Formula & System & Functional & Remark & Final-state component of the O 1s CLS (referenced to the substrate line) [eV] \\
\hline
hydroxylated wurtzite ZnO(0001), with 5.6 bridging OH per nm² & O atom (in C4H9O; bonded to C, and to 2 Zn of the surface) of the adsorbed product of the step OH* + tBuOH → OtBu* + H2O, coverage 0.92 per nm² & r²SCAN ΔSCF on r²SCAN+rVV10 geometries & the slab has an unscreened polarization field; the product may have lower forms & 0.49 \\